We ran r2SCAN on VFe₆Sn (space group P4/mmm) and found that its nearest neighbours (Fe–Fe) is 2.51 Å, its nearest neighbours (V–Fe) is 2.51 Å and its nearest neighbours (Fe–Sn) is 2.62 Å.
When La₂Ir₄GaP₃ (space group P4̄m2) is calculated with r2SCAN (remark: metallic, and in good metals electrons carry most of the heat), the bulk over shear modulus is 2.68, the longitudinal sound speed is 4.83 km/s, the transverse sound speed is 2.41 km/s, the mean sound speed is 2.70 km/s, the Debye temperature is 311 K and the minimum lattice thermal conductivity is 0.80 W/(m K).
When YMnCoC₂ (space group I4̄m2) is calculated with r2SCAN, the plasma frequency is 2.71 eV, the rms Fermi velocity is 2.67 ×10⁵ m/s, the resistivity times mean free path is 19.2 ×10⁻¹⁶ Ω m², the lowest plasma frequency is 2.45 eV, the highest plasma frequency is 2.84 eV and the resistivity times mean free path along best axis is 18.5 ×10⁻¹⁶ Ω m².
We ran r²SCAN+rVV10 on Cs₂AgNbS₄ (space group Fddd) and found that its field gradient Vzz (Nb) is -1.21 ×10²¹ V/m², its field gradient's asymmetry (Nb) is 0.21, its quadrupole coupling size (Nb) is 9.37 MHz, its highest NQR line (Nb) is 1.56 MHz, its field gradient Vzz (S) is 4.45 ×10²¹ V/m² and its field gradient's asymmetry (S) is 0.39.
When RbHgAuSe2 (space group P2/c) is calculated with r²SCAN+rVV10 shifted to the HSE06 gap, the calculated onset above band gap is 0.63 eV, the onset of direct absorption at 10 per μm is 2.84 eV, the direct absorption at 589 nm is 0.00 per μm and the efficiency of an ideal solar cell 0.5 μm thick by direct absorption is 7.7 %.
When Dy2CdTe4 (space group Fd-3m) is calculated with r²SCAN+rVV10 shifted to the HSE06 gap, the direct absorption at 589 nm is 1.6 per μm and the efficiency of an ideal solar cell 0.5 μm thick by direct absorption is 10.7 %.
When Cs₂PaI₈ (space group C2/m) is calculated with r²SCAN+rVV10, the states at the Fermi level is 0.20 per eV per atom.
We ran r²SCAN+U on Mn₃O₄F₂ (space group P1) and found that its electron density of states mass is 1.7 m_e, its effective density of conduction states at 300 K is 5.4e+19 per cm³, its distance to the next conduction band of its spin is 0.35 eV, its distance to the conduction bottom of the other spin is 1.32 eV, its hole mass is 4.1 m_e and its hole density of states mass is 4.9 m_e.
We ran r2SCAN on Sr₂Ca₃Zn₄ (space group P2₁/c) and found that its plasma frequency is 2.52 eV, its rms Fermi velocity is 2.79 ×10⁵ m/s, its resistivity times mean free path is 23.7 ×10⁻¹⁶ Ω m², its lowest plasma frequency is 2.30 eV, its highest plasma frequency is 2.70 eV and its resistivity times mean free path along best axis is 20.0 ×10⁻¹⁶ Ω m².
When CeCuGe (space group P6₃/mmc) is calculated with r2SCAN, the electrons per atom (filled shells, Ce 5d) is 2.1, the band centre from the Fermi level (filled shells, Ce 5d) is -2.57 eV, the electrons per atom (filled shells, Ce 4f) is 1.2, the band centre from the Fermi level (filled shells, Ce 4f) is -0.32 eV, the electrons per atom (filled shells, Cu 3d) is 9.7 and the band centre from the Fermi level (filled shells, Cu 3d) is -3.33 eV.
We ran r2SCAN on Sr₂Al₂Si (space group C2/m) and found that its permittivity at 633 nm (ε1) is 4.5 and its permittivity at 633 nm (ε2) is 16.
When Cs₂CN₂ (space group Immm) is calculated with r²SCAN+rVV10, the field gradient Vzz (Cs) is 7.20 ×10²¹ V/m², the field gradient's asymmetry (Cs) is 0.49, the quadrupole coupling size (Cs) is 0.597 MHz, the highest NQR line (Cs) is 0.125 MHz, the field gradient Vzz (C) is -3.77 ×10²¹ V/m² and the field gradient's asymmetry (C) is 0.03.
We ran r²SCAN+rVV10 on Cs₂Sc₂PaS₆ (space group C2/m) and found that its electron mass (at 10° from a) is 1.0 m_e, its electron mass (along b) is 1.4 m_e and its electron mass (at 10° from the normal to the ab plane) is 1.5 m_e.
We ran r2SCAN on Mg₆AlO₈ (space group Fm3̄m) and found that its bulk modulus is 150 GPa.
When Na3VCl6 (space group C2) is calculated with r²SCAN+U+rVV10, the energy above hull is 20 meV/atom and the density is 2.33 g/cm³.
We ran r2SCAN on HfTiN (space group C2/m) and found that its colour CIELAB (L*) is 73, its colour CIELAB (a*) is 0.00, its colour CIELAB (b*) is 2 and its colour CIELAB (C*) is 2.